{"compound": "elementary step *CH3CH(CH3)OH → *CH3CH(CH3)O + *H on the Si/Ti-terminated (131) facet of TiSi2 (C54 structure, a < b < c)", "method": "rev-vdW-DF2", "O-H distance in the transition state (breaking bond) [Å]": 1.31, "magnitude of the transition state's imaginary frequency (rigid slab) [cm-1]": 1282, "net Bader charge on the adsorbate in the transition state [e]": -0.39, "zero-point correction to the forward barrier [eV]": -0.19}